Q: What does PBEsol give for strontium hexafluorosilicate [R3̄] (remark: doubtful)?
A: The reciprocal of the direction-averaged inverse hole effective mass is 6.102 m_e.

Task: estimate the rev-vdW-DF2 result for ScGe₂BiTe₅ [P3m1] (-2% biaxial strain in the (0001) plane).
Answer: reciprocal of the direction-averaged inverse hole effective mass 0.192 m_e, energy relative to the unstrained structure 6.210 meV/atom and average in-plane stress (σxx + σyy)/2 (tensile > 0) -1.678 GPa

Experimentally, unstrained AlAs (F-43m) has a shear modulus of 44 GPa and a Young's modulus of 116 GPa.
Q: What does PBEsol give for AlAs [Pa-3] (on the lattice of GaAs)?
A: The reciprocal of the direction-averaged inverse hole effective mass is 0.115 m_e, the shear modulus (VRH average) is 42.44 GPa, the Young's modulus (Voigt–Reuss–Hill average) is 106.9 GPa, the stiffness matrix element C11 is 127.3 GPa and the stiffness matrix element C12 is 47.48 GPa.

Q: What does MS1 give for Si₇Ge₂Sn₅ [R3m] (remark: doubtful: the gap is so narrow that the bands may be inverted)?
A: The reciprocal of the direction-averaged inverse hole effective mass is 0.128 m_e.

Task: estimate the r2SCAN result for GaBiCl₆ [R3̄] (remark: doubtful).
Answer: reciprocal of the direction-averaged inverse hole effective mass 1.537 m_e

Q: What does PBEsol give for Mg₅SSeTe₃ [R3m] (+2.4% uniaxial strain along [1-100], other dimensions held)?
A: The reciprocal of the direction-averaged inverse hole effective mass is 0.489 m_e, the energy relative to the unstrained structure is 3.167 meV/atom and the axial stress under uniaxial loading (tensile positive) is 1.444 GPa.

Q: What does HSE06 give for AuLiCl₂ [R3̄m] (remark: doubtful)?
A: The reciprocal of the direction-averaged inverse hole effective mass is 2.607 m_e.

Q: What does r2SCAN give for PbSr₂Ba₃O₆ [C2] (remark: doubtful)?
A: The reciprocal of the direction-averaged inverse hole effective mass is 1.128 m_e.

Q: What does PBEsol give for Pd₂TiZrSi₂ [P4̄m2]?
A: The reciprocal of the direction-averaged inverse hole effective mass is 0.759 m_e, the shear modulus (VRH average) is 62.14 GPa, the Young's modulus (Voigt–Reuss–Hill average) is 164.5 GPa, the stiffness matrix element C11 is 251.8 GPa and the stiffness matrix element C12 is 87.38 GPa.

Q: What does WC give for BiLuSr₂O₆ [C2/m] (remark: doubtful)?
A: The reciprocal of the direction-averaged inverse hole effective mass is 1.427 m_e.

Task: estimate the PBEsol result for CsBe4As3 [P4/mmm] (-3% uniaxial strain along [001]).
Answer: reciprocal of the direction-averaged inverse hole effective mass 0.238 m_e, energy relative to the unstrained structure 3.633 meV/atom and axial stress under uniaxial loading (tensile positive) -2.092 GPa

Q: What does PBEsol give for Mg3Zn3S4Se2 [P3m1] (+2% uniaxial strain along [1-100])?
A: The reciprocal of the direction-averaged inverse hole effective mass is 0.438 m_e, the energy relative to the unstrained structure is 1.680 meV/atom and the axial stress under uniaxial loading (tensile positive) is 1.291 GPa.